DFT results

1. cubic indium(III) oxide, point defect Be(In), on the 24d site with 6 O neighbours at a mean 2.19 Å: DD-RSH-CAM distance from the Be atom to its nearest neighbour, O (charge -1) 1.61 Å, displacement of the Be atom from the lattice site (charge -1) 0.87 Å
2. α-SnO (space group P4/nmm), Be on Sn's site: r²SCAN+rVV10 distance from the Be atom to its nearest neighbour, O (charge 0) 1.60 Å, displacement of the Be atom from the lattice site (charge 0) 1.09 Å
3. MgAl2O4 spinel (space group Fd-3m), Be on Al's site: r²SCAN distance from the Be atom to its nearest neighbour, O (charge 0) 1.64 Å, displacement of the Be atom from the lattice site (charge 0) 0.34 Å
4. alpha-quartz SiO2 (space group P3221), Be on Si's site: HSE (remark: this charge state isn't settled) distance from the Be atom to its nearest neighbour, O (charge +3) 1.52 Å, displacement of the Be atom from the lattice site (charge +3) 2.22 Å, distance from the Be atom to its nearest neighbour, O (charge +2) 1.45 Å, displacement of the Be atom from the lattice site (charge +2) 1.82 Å, distance from the Be atom to its nearest neighbour, O (charge 0) 1.55 Å, displacement of the Be atom from the lattice site (charge 0) 0.06 Å
5. monoclinic zirconium dioxide (space group P2_1/c, no. 14), point defect Be(Zr): DD-RSH-CAM (remark: this charge state isn't settled) distance from the Be atom to its nearest neighbour, O (charge +2) 1.64 Å, displacement of the Be atom from the lattice site (charge +2) 0.87 Å, distance from the Be atom to its nearest neighbour, O (charge +1) 1.59 Å, displacement of the Be atom from the lattice site (charge +1) 1.00 Å, distance from the Be atom to its nearest neighbour, O (charge -2) 1.53 Å, displacement of the Be atom from the lattice site (charge -2) 1.09 Å